formula  symmetry  case  theory  remark  result
CdMg3Te4  P-43m, no. 215  ruthenium interstitial defect (Ru_i), alloy with ordered site occupancies  DD-RSH-CAM  a lower state may be missing; a charge may not be stable; a further charge may be stable; this method missed its lab check  most positive thermodynamically stable charge state 3 e; lower limit of the stable charge states -1 e
Zn4SeS3  P-43m, no. 215  carbon substitutional on sulfur (C_S), alloy with ordered site occupancies  DD-RSH-CAM  a charge may not be stable; a further charge may be stable  most positive thermodynamically stable charge state 4 e
AlGaSb2  P-4m2, no. 115  cadmium substitutional on aluminum (Cd_Al), alloy with ordered site occupancies  r2SCAN+rVV10 with HSE06 band edges  this method missed its lab check  most positive thermodynamically stable charge state 0.00 e; lower limit of the stable charge states -1 e
HfSiO4  I41/amd, no. 141  palladium interstitial defect (Pd_i)  r2SCAN with HSE06 band edges  a lower state may be missing; a further charge may be stable  most positive thermodynamically stable charge state 4 e
orthorhombic Sb2Se3  Pnma  Te on Se's site, on the 4c site with 3 Sb neighbours at a mean 2.87 Å  r2SCAN+rVV10 with HSE06 band edges  a charge may not be stable; a further charge may be stable  most positive thermodynamically stable charge state 2 e; lower limit of the stable charge states 0.00 e
Al8SbAs7  F-43m, no. 216  titanium interstitial defect (Ti_i), alloy with ordered site occupancies  DD-RSH-CAM  a lower state may be missing; a further charge may be stable; this method missed its lab check  most positive thermodynamically stable charge state 2 e; lower limit of the stable charge states 0.00 e
ζ-Nb2O5  -  silver substitutional on niobium (Ag_Nb)  HSE06 hybrid DFT  a further charge may be stable  most positive thermodynamically stable charge state 6 e; lower limit of the stable charge states -4 e
Dy2O3  Ia-3  lead replacing dysprosium, Wyckoff 8a site, 6-fold coordinated by O, mean neighbour distance 2.28 Å  r2SCAN with HSE06 band edges  this method missed its lab check  most positive thermodynamically stable charge state 1 e
wurtzite BeO  P63mc  Ag on Be's site  DD-RSH-CAM  the carriers may be the host's own; a charge may not be stable; a further charge may be stable; this method missed its lab check  most positive thermodynamically stable charge state 3 e
Ge4Se3S  P-1, no. 2  oxygen substitutional on selenium (O_Se), ordered alloy, Wyckoff position 2i, coordinated by 3 Ge at an average distance of 2.56 Å  DD-RSH-CAM  a charge may not be stable; a further charge may be stable  most positive thermodynamically stable charge state 0.00 e; lower limit of the stable charge states -2 e
monoclinic ZrO2  P21/c, no. 14  phosphorus substitutional on oxygen (P_O), at the 4e position, surrounded by 3 zirconium and 1 oxygen atoms averaging 2.21 Å away  r2SCAN with HSE06 band edges  this method missed its lab check  most positive thermodynamically stable charge state 7 e
AlGa7As8  F-43m, no. 216  magnesium substitutional on gallium (Mg_Ga), site 24g of an ordered alloy, 4 As neighbours, ⟨d⟩ = 2.46 Å  HSE06 hybrid DFT  not checked against measurements  most positive thermodynamically stable charge state 0.00 e; lower limit of the stable charge states -1 e
rhombohedral TiBaO3  -  bismuth substitutional on titanium (Bi_Ti)  r2SCAN with HSE06 band edges  this method missed its lab check  most positive thermodynamically stable charge state 1 e; lower limit of the stable charge states -1 e
AlInP2  P-4m2, no. 115  strontium substitutional on indium (Sr_In)  HSE06 hybrid DFT  a charge may not be stable; not checked against measurements  most positive thermodynamically stable charge state 2 e
Bi3SbTe6  R-3m  interstitial N, an ordered alloy  HSE06 hybrid DFT  a lower state may be missing; a further charge may be stable; this method missed its lab check  most positive thermodynamically stable charge state 0.00 e; lower limit of the stable charge states -1 e
luzonite AlGa3As4  P-43m, no. 215  tin substitutional on arsenic (Sn_As), alloy with ordered site occupancies  DD-RSH-CAM  this method missed its lab check  most positive thermodynamically stable charge state 1 e; lower limit of the stable charge states -1 e